Compound, Space group, System, Theory, Average distance from each atom to its closest neighbor [Å], Distance between the top and bottom atomic planes of the slab [Å], Closest atom–atom distance [Å]
rhombohedral AuCuSn₂(112̄0) surface, #148, film 11.0 angstroms in thickness, DFT (r2SCAN), 2.624, 9.647, 2.536
hexagonal Sc₃FeIn₃Ge₂(101̄0) surface, #189, film 12.2 angstroms in thickness, DFT-PBEsol, 2.689, 10.41, 2.567
orthorhombic Rh₅CuAl₆(001) surface, #71, film 12.8 angstroms in thickness, DFT (r2SCAN), 2.524, 10.82, 2.450
CoPTe, Pca21, "(100) surface, 8.7 Å film", DFT (r2SCAN), 2.282, 7.408, 2.124